Calculated properties

With r²SCAN+rVV10, we obtain for HgCPN (P2₁/m) a mean shortest distance from N to any other atom of 1.167 Å and a mean shortest distance from P to any other atom of 1.763 Å.
Calculations on Pt₂P₃N (P2₁) with HSE06 yield a mean shortest distance from N to any other atom of 1.696 Å and a mean shortest distance from P to any other atom of 1.970 Å.